DFT results

CuAu-I ordered InGaAs2 in P-4m2, vacancy of In next to interstitial H, an ordered alloy, in its lowest form at each charge by r2SCAN meta-GGA (remark: not checked against measurements) -> P_min (q = -2, EF at VBM), lowest principal value of the elastic dipole tensor Pij (P > 0 for expansion) -10.7 eV, elastic dipole P_mid (intermediate eigenvalue, positive for outward expansion of the crystal), charge -2, EF = VBM -8.8 eV, elastic dipole tensor, max. principal value (q = -2, EF at VBM, > 0 for expansion) -2.3 eV
InGaZnO4 (indium gallium zinc oxide) in P2/m, N on the O site neighboring a F interstitial, cation-ordered phase, lowest-total-energy configuration at each defect charge by DD-r2SCAN (remark: the pair may not be bound; the supercell may bias an open shell's anisotropy; not checked against measurements) -> P_min (q = -1, EF at VBM), lowest principal value of the elastic dipole tensor Pij (P > 0 for expansion) 5.7 eV, elastic dipole P_mid (intermediate eigenvalue, positive for outward expansion of the crystal), charge -1, EF = VBM 11.3 eV, elastic dipole tensor, max. principal value (q = -1, EF at VBM, > 0 for expansion) 15.8 eV
Si, substitutional Cd dopant, lowest-energy structure taken separately for each charge by r2SCAN meta-GGA (remark: the spin is unsure) -> lowest eigenvalue of the elastic dipole tensor in charge state 0 (positive for lattice expansion) 3.2 eV, middle principal value of the elastic dipole tensor Pij at q = 0 (positive = expands the crystal) 4.2 eV, P1 in the 0 charge state (elastic dipole principal values ordered P1 ≥ P2 ≥ P3, positive for dilatation of the crystal) 10.8 eV
β-Si3N4 in P6_3/m, Zr on the Si site, lowest-energy structure taken separately for each charge by HSE06 hybrid DFT (remark: not checked against measurements) -> lowest eigenvalue of the elastic dipole tensor in charge state 0 (positive for lattice expansion) 14.3 eV, middle principal value of the elastic dipole tensor Pij at q = 0 (positive = expands the crystal) 21.6 eV, P1 in the 0 charge state (elastic dipole principal values ordered P1 ≥ P2 ≥ P3, positive for dilatation of the crystal) 25.0 eV
Au, Ti-vacancy complex, at the energy minimum of the migration path by r2SCAN meta-GGA (remark: the same calculation in PBEsol missed its lab check) -> lowest principal value of the force dipole tensor (positive when it dilates the crystal) -8.9 eV, P2, elastic dipole tensor eigenvalue with P1 ≤ P2 ≤ P3 (positive for expansion) -8.5 eV, P1 (elastic dipole principal values ordered P1 ≥ P2 ≥ P3, positive for dilatation of the crystal) -8.5 eV
HfZrO4 (hafnium zirconium oxide) in Pc, Cr on the Hf site, atomically ordered alloy, global-minimum geometry for each charge state q by DD-r2SCAN (remark: the supercell may bias an open shell's anisotropy; not checked against measurements) -> P_min (q = -1, EF at VBM), lowest principal value of the elastic dipole tensor Pij (P > 0 for expansion) -4.4 eV, elastic dipole P_mid (intermediate eigenvalue, positive for outward expansion of the crystal), charge -1, EF = VBM -3.2 eV, elastic dipole tensor, max. principal value (q = -1, EF at VBM, > 0 for expansion) 3.3 eV
wurtzite GaN in P63mc, Re on Ga's site, in its lowest form at each charge by DD-r2SCAN (remark: not checked against measurements) -> lowest eigenvalue of the elastic dipole tensor in charge state 0 (positive for lattice expansion) 2.8 eV, middle principal value of the elastic dipole tensor Pij at q = 0 (positive = expands the crystal) 7.2 eV, P1 in the 0 charge state (elastic dipole principal values ordered P1 ≥ P2 ≥ P3, positive for dilatation of the crystal) 7.2 eV
4H-SiC, Ti on the Si site, lowest-energy structure taken separately for each charge by r2SCAN meta-GGA (remark: not checked against measurements) -> P_min (q = -1, EF at VBM), lowest principal value of the elastic dipole tensor Pij (P > 0 for expansion) 8.6 eV, elastic dipole P_mid (intermediate eigenvalue, positive for outward expansion of the crystal), charge -1, EF = VBM 9.0 eV, elastic dipole tensor, max. principal value (q = -1, EF at VBM, > 0 for expansion) 12.8 eV
cubic Sc2O3 in Ia-3, missing Sc atom neighboring a H interstitial, lowest-energy structure taken separately for each charge by DD-r2SCAN (remark: not checked against measurements) -> P_min (q = -2, EF at VBM), lowest principal value of the elastic dipole tensor Pij (P > 0 for expansion) 2.1 eV, elastic dipole P_mid (intermediate eigenvalue, positive for outward expansion of the crystal), charge -2, EF = VBM 7.8 eV, elastic dipole tensor, max. principal value (q = -2, EF at VBM, > 0 for expansion) 8.1 eV
corundum (Al2O3), Mg on the Al site neighboring a missing O atom, lowest-energy structure taken separately for each charge by DD-r2SCAN (remark: not checked against measurements) -> P_min (q = -1, EF at VBM), lowest principal value of the elastic dipole tensor Pij (P > 0 for expansion) -1.2 eV, elastic dipole P_mid (intermediate eigenvalue, positive for outward expansion of the crystal), charge -1, EF = VBM 7.7 eV, elastic dipole tensor, max. principal value (q = -1, EF at VBM, > 0 for expansion) 9.4 eV
C54 TiSi2 in Fddd, Si antisite on the Ti site by GGA-PBEsol (remark: not checked against measurements) -> lowest principal value of the force dipole tensor (positive when it dilates the crystal) -3.5 eV, P2, elastic dipole tensor eigenvalue with P1 ≤ P2 ≤ P3 (positive for expansion) -0.6 eV, P1 (elastic dipole principal values ordered P1 ≥ P2 ≥ P3, positive for dilatation of the crystal) 5.0 eV
GaAs (gallium arsenide), Cu on the Ga site neighboring O on the As site, lowest-energy structure taken separately for each charge by DD-r2SCAN -> lowest eigenvalue of the elastic dipole tensor in charge state 0 (positive for lattice expansion) -16.3 eV, middle principal value of the elastic dipole tensor Pij at q = 0 (positive = expands the crystal) -10.0 eV, P1 in the 0 charge state (elastic dipole principal values ordered P1 ≥ P2 ≥ P3, positive for dilatation of the crystal) -1.7 eV
sinoite (Si2N2O), Mn on the Si site, lowest-energy structure taken separately for each charge by HSE06 hybrid DFT (remark: the supercell may bias an open shell's anisotropy; not checked against measurements) -> P_min (q = -2, EF at VBM), lowest principal value of the elastic dipole tensor Pij (P > 0 for expansion) 9.9 eV, elastic dipole P_mid (intermediate eigenvalue, positive for outward expansion of the crystal), charge -2, EF = VBM 15.3 eV, elastic dipole tensor, max. principal value (q = -2, EF at VBM, > 0 for expansion) 20.9 eV
monoclinic ZrO2 in P21/c, Ru on Zr's site, in its lowest form at each charge by HSE06 hybrid DFT (remark: the supercell may bias an open shell's anisotropy; not checked against measurements) -> P_min (q = +1, EF at VBM), lowest principal value of the elastic dipole tensor Pij (P > 0 for expansion) -13.6 eV, elastic dipole P_mid (intermediate eigenvalue, positive for outward expansion of the crystal), charge +1, EF = VBM -2.8 eV, elastic dipole tensor, max. principal value (q = +1, EF at VBM, > 0 for expansion) 4.3 eV
MnP-type NiSi in Pnma, Mo on Ni's site by RPBE (remark: not checked against measurements) -> lowest principal value of the force dipole tensor (positive when it dilates the crystal) 4.1 eV, P2, elastic dipole tensor eigenvalue with P1 ≤ P2 ≤ P3 (positive for expansion) 8.3 eV, P1 (elastic dipole principal values ordered P1 ≥ P2 ≥ P3, positive for dilatation of the crystal) 10.7 eV
baddeleyite-type HfO2, P on the O site, lowest-energy structure taken separately for each charge by DD-r2SCAN (remark: not checked against measurements) -> P_min (q = +1, EF at VBM), lowest principal value of the elastic dipole tensor Pij (P > 0 for expansion) 3.9 eV, elastic dipole P_mid (intermediate eigenvalue, positive for outward expansion of the crystal), charge +1, EF = VBM 12.6 eV, elastic dipole tensor, max. principal value (q = +1, EF at VBM, > 0 for expansion) 20.1 eV
hafnon (HfSiO4), La on the Hf site, lowest-energy structure taken separately for each charge by DD-r2SCAN (remark: the supercell may bias an open shell's anisotropy; not checked against measurements) -> lowest eigenvalue of the elastic dipole tensor in charge state 0 (positive for lattice expansion) 26.2 eV, middle principal value of the elastic dipole tensor Pij at q = 0 (positive = expands the crystal) 28.6 eV, P1 in the 0 charge state (elastic dipole principal values ordered P1 ≥ P2 ≥ P3, positive for dilatation of the crystal) 33.5 eV
AlN (aluminum nitride), B on the Al site neighboring Li on the Al site, lowest-energy structure taken separately for each charge by DD-r2SCAN (remark: not checked against measurements) -> lowest eigenvalue of the elastic dipole tensor in charge state 0 (positive for lattice expansion) -10.3 eV, middle principal value of the elastic dipole tensor Pij at q = 0 (positive = expands the crystal) -7.8 eV, P1 in the 0 charge state (elastic dipole principal values ordered P1 ≥ P2 ≥ P3, positive for dilatation of the crystal) -4.4 eV
zinc-blende BAs, missing As atom, lowest-energy structure taken separately for each charge by DD-r2SCAN (remark: the same atoms are lower as another defect; the spin is unsure; not checked against measurements) -> P_min (q = -1, EF at VBM), lowest principal value of the elastic dipole tensor Pij (P > 0 for expansion) -4.9 eV, elastic dipole P_mid (intermediate eigenvalue, positive for outward expansion of the crystal), charge -1, EF = VBM -0.6 eV, elastic dipole tensor, max. principal value (q = -1, EF at VBM, > 0 for expansion) -0.6 eV
B20 CoSi in P2_13, Ru on the Co site by r2SCAN meta-GGA (remark: not checked against measurements) -> lowest principal value of the force dipole tensor (positive when it dilates the crystal) 10.1 eV, P2, elastic dipole tensor eigenvalue with P1 ≤ P2 ≤ P3 (positive for expansion) 10.1 eV, P1 (elastic dipole principal values ordered P1 ≥ P2 ≥ P3, positive for dilatation of the crystal) 11.3 eV
β-Ga2O3 in C2/m, Cr on Ga's site, in its lowest form at each charge by r2SCAN meta-GGA (remark: the supercell may bias an open shell's anisotropy; not checked against measurements) -> P_min (q = +2, EF at VBM), lowest principal value of the elastic dipole tensor Pij (P > 0 for expansion) 0.0 eV, elastic dipole P_mid (intermediate eigenvalue, positive for outward expansion of the crystal), charge +2, EF = VBM 1.1 eV, elastic dipole tensor, max. principal value (q = +2, EF at VBM, > 0 for expansion) 2.2 eV
ZnO (zinc oxide), missing O atom, lowest-energy structure taken separately for each charge by HSE06 hybrid DFT (remark: not checked against measurements) -> P_min (q = +2, EF at VBM), lowest principal value of the elastic dipole tensor Pij (P > 0 for expansion) 11.1 eV, elastic dipole P_mid (intermediate eigenvalue, positive for outward expansion of the crystal), charge +2, EF = VBM 14.4 eV, elastic dipole tensor, max. principal value (q = +2, EF at VBM, > 0 for expansion) 14.4 eV
A-La2O3, Al on the La site neighboring a missing La atom, lowest-energy structure taken separately for each charge by HSE06 hybrid DFT (remark: not checked against measurements) -> P_min (q = -3, EF at VBM), lowest principal value of the elastic dipole tensor Pij (P > 0 for expansion) -7.1 eV, elastic dipole P_mid (intermediate eigenvalue, positive for outward expansion of the crystal), charge -3, EF = VBM -1.8 eV, elastic dipole tensor, max. principal value (q = -3, EF at VBM, > 0 for expansion) 3.4 eV
zinc-blende SiGe, P on the Ge site neighboring a missing Si atom, atomically ordered alloy, global-minimum geometry for each charge state q by r2SCAN meta-GGA (remark: the spin is unsure; not checked against measurements) -> P_min (q = -1, EF at VBM), lowest principal value of the elastic dipole tensor Pij (P > 0 for expansion) -12.9 eV, elastic dipole P_mid (intermediate eigenvalue, positive for outward expansion of the crystal), charge -1, EF = VBM -12.9 eV, elastic dipole tensor, max. principal value (q = -1, EF at VBM, > 0 for expansion) -1.2 eV